HSE run on Rb2KBiO3 (space group P213) finished: calculated Eg (direct) = 4.13 eV, calculated energy gap including spin-orbit interaction = 4.07 eV, density = 4.46 g/cm³, energy relative to the most stable decomposition products = 15 meV atom⁻¹
r2SCAN+rVV10 run on SnTeO4F2 (space group P-421m), without spin polarization finished: cell volume per atom = 12.3 Å³ per atom
HSE run on AlMo3Si2ON8H3 (space group Cm) finished: calculated band gap = 2.05 eV
r²SCAN run on Ti4Nb4W4Tl3 (space group I4/mmm) finished: density = 11.49 g/cm³, cohesive energy per atom = 5.49 eV/atom, N(EF) = 0.738 per eV per atom
r²SCAN run on Ta7WSi16 (space group F222), (001) surface finished: surface energy γ = 2.38 J m-2
r²SCAN run on Li3InV2O8 (space group P4332), neutral oxygen vacancy (Vac(O)) finished: vacancy-induced change in total magnetic moment = 0.00 μB
r²SCAN run on YS2 (space group P21/c) finished: density = 4.19 g/cm³, energy relative to the most stable decomposition products = 19 meV atom⁻¹, cohesive energy per atom = 5.32 eV/atom [measured: YS2 (phase not stated): density 4.35 g/cm³ (x-ray)]
BEEF-vdW, on RPBE's structures run on BaNb7O9 (space group P4/mmm), (001) surface finished: BEEF-vdW hydrogen adsorption energy E_ads = 0.37 eV, BEEF-vdW-computed energy of adsorption for OH = -0.75 eV, hydrogen adsorption energy minus OH adsorption energy calculated with the BEEF-vdW functional = 1.12 eV
HSE run on Be6BCl3F12 (space group R-3m) finished: calculated Eg (direct) = 6.22 eV
r²SCAN run on YHf2 (space group P6/mmm) finished: net magnetic moment μ = 0.00 μB per atom
r²SCAN run on Lu6Nb3C8 (space group P1) finished: shear modulus = 117 GPa, elastic modulus = 277 GPa
r²SCAN run on La2ScAlO6 (space group R-3) finished: density = 6.14 g/cm³, energy relative to the most stable decomposition products = 19 meV atom⁻¹, cohesive energy per atom = 6.96 eV/atom
r²SCAN run on PbSnO3 (space group Ima2) finished: formation energy per atom = -1.57 eV/atom
r2SCAN+rVV10 run on Ta4Si2Te5S3 (space group P1) finished: calculated band gap = 0.08 eV
r2SCAN+rVV10 run on CdIn2GeP4 (space group I-4) finished: incompressibility = 73 GPa
HSE run on HfTaN3 (space group Ibca) finished: calculated band gap = 1.68 eV
r²SCAN run on KOH (space group P21/c) finished: incompressibility = 29 GPa
r²SCAN run on LuSc4RhPd3Cu (space group P4/nmm) finished: formation energy per atom = -0.78 eV/atom
HSE run on CaPbMgTe3 (space group P3m1) finished: calculated Eg (direct) = 2.01 eV, calculated energy gap including spin-orbit interaction = 1.25 eV
RPBE run on LaNi2SbP (space group P4/nmm) (remark: +3.04 eV on another face) finished: E_ads(C) from RPBE = 2.77 eV
r²SCAN run on ZnV2O4 (space group Fd-3m) finished: shear modulus = 72 GPa, elastic modulus = 191 GPa
HSE06+D3 run on Cs8Li5Cu3Te8 (space group Pm) finished: formation energy per atom = -1.02 eV/atom
HSE run on Sr9B8O2N12S5 (space group C2) finished: calculated band gap = 1.68 eV
r²SCAN run on Zr4AlC2 (space group Cmcm) finished: incompressibility = 152 GPa
r²SCAN run on FeNi2 (space group I4/mmm) finished: shear modulus = 90 GPa, elastic modulus = 235 GPa
the study of doping limits (r2SCAN+rVV10, against HSE06's band edges) run on GaAl3Sb4 (space group R3m) finished: n-type doping limit (E_CBM − EF) = -0.15 eV, EF − EV at the p-type doping limit = -0.59 eV
r²SCAN run on Ba7Ru8O32 (space group P-4) finished: Wulff-averaged surface energy = 0.36 J m-2, surface area fraction of the dominant form on the equilibrium crystal shape = 38 %, equilibrium crystal shape (ECS) flatness = 1.69, elongation ratio of the Wulff shape = 1, equilibrium morphology sphericity = 0.88, energy of formation for a particle 5 nanometres in size = -1.630 eV/atom
r²SCAN run on VW8In (space group R3m) finished: shear modulus = 127 GPa, elastic modulus = 329 GPa
the study of adsorption in HSE06 (starting from r2SCAN's structures) run on ZrTi3O8 (space group C2/c), (110) surface finished: H2O adsorption energy (HSE06) = -0.72 eV, NH3 adsorption energy (HSE06) = -0.97 eV, E_ads(H2O) − E_ads(NH3) (HSE06) = 0.25 eV
HSE run on TiTa6V12WS38 (space group P1) finished: calculated Eg (direct) = 0.83 eV
HSE run on Bi4Ta2O11 (space group P-1) finished: calculated band gap = 4.10 eV
r²SCAN run on Ba2TiGeO6(2 1 1) surface (space group Fm-3m) finished: VBM depth below vacuum = 5.87 eV